| compound | case | theory | remark | result |
|---|---|---|---|---|
| Al₂O₃-covered Al₀.₂₅Ga₀.₇₅N(0001) | Al atom (bonded to 5 O at 1.81 to 1.97 Å; 2.1 Å from the defect's centre; 1.8 Å into the amorphous Al2O3 from the interface at the Ga face (0001) of Al0.25Ga0.75N) at an O vacancy (charge 0; 0.8 Å into the amorphous Al2O3 from the interface at the Ga face (0001) of Al0.25Ga0.75N) in a stack | HSE06 | one small model of the interface; the glass has partly ordered | intrinsic-atomic-orbital (IAO) charge of Al (ground state) 1.26 e |
| gas-phase dissociation CuCp2 → CuCp + Cp | - | r2SCAN-D4//ωB97X-D3(BJ) | not checked against measurements | bond dissociation energy at 0 K 2.45 eV |